DFT results

crystal & space group & case & theory & E$_{form}$ (E$_F$ at midgap) [eV] \\
\hline
CdZnSe2 & P-4m2 & Cd on Zn's site, in the growth that favours it most & r2SCAN+rVV10 with HSE06 band edges & 0.00 \\